Calculated properties

[TPSS] tetragonal Sr4Zr3TiO12 (No. 123), at 2 GPa: me* = 0.72 m0
[DFT-HSE06] tetragonal NaBrF (No. 139), in the NaClF lattice: me* = 0.76 m0
[HSE06+D3(BJ)] C2N2Se3 (Pnma), at 1 GPa: me* = 0.65 m0
[r²SCAN+D3(BJ)] C8H10N2O6 (P1), at 4.5 GPa (remark: doubtful): me* = 3.39 m0
[DFT-r2SCAN] orthorhombic ordered In0.875Al0.125P (No. 38): me* = 0.10 m0
[MS-PBEl] tetragonal Rb2CuBr7 (No. 139): me* = 0.40 m0
[HSE06+D3] trigonal Hf2SnS4Se2 (No. 156), at 0.5 GPa: me* = 0.47 m0
[DFT-r2SCAN] tetragonal LiHgPS4 (No. 82): me* = 0.52 m0
[rVV10] triclinic C3H5N9 (No. 2), at 1.5 GPa: me* = 2.01 m0
[WC] LN-type ZnSnO3, +2.4% uniaxial strain parallel to [1-100]: me* = 0.18 m0
[DFT-r2SCAN] tetragonal CaAl2Te4 (No. 97), +2% (110) biaxial strain: me* = 0.31 m0
[r²SCAN+D3(BJ)+SOC] monoclinic C6H4BCl3N2S (No. 12) (remark: doubtful): me* = 4.83 m0
[TASK] monoclinic Se (No. 4): me* = 1.24 m0
[BEEF-vdW] monoclinic C2H12F6N2Si (No. 15): me* = 1.03 m0
[r²SCAN-L] trigonal ordered SnTe0.25S1.75 (No. 156), +1.5% (0001) biaxial strain: me* = 0.48 m0
[DFT-r2SCAN] rhombohedral LiCa2AgCl6 (No. 146), at 2 GPa: me* = 0.53 m0